Simulation summary

At the r2SCAN level, Sr2PbS4 [P21/m] (lattice fixed to that of Sr2GeS4) shows a frequency of the lowest Γ-point optical mode (negative values denote imaginary frequencies) of -80.82 cm^-1. According to r2SCAN, La3SnO [Pm-3m] (+1.6% biaxial strain in the (001) plane) has a frequency of the lowest Γ-point optical mode (negative values denote imaginary frequencies) of 89.29 cm^-1.